First-principles data

crystal; symmetry; functional; calculated bandgap [eV]; experimental value
ordered Hf0.5Ti0.5O2; C2/m, no. 12; WC; 2.7; Hf0.5Ti0.5O2 (orthorhombic, Pbcn): optical gap = 3.42 eV (film, as deposited, indirect allowed transition, XPS Hf:Ti 0.48:0.52, optical absorption)